Calculated properties

ordered Cd0.5Zn0.5Te0.75S0.25 (Cm, no. 8) was studied in PBEsol, where its mixing enthalpy with respect to P3m1 CdZnTe2 and P3m1 CdZnS2 equals 34.62 meV/atom.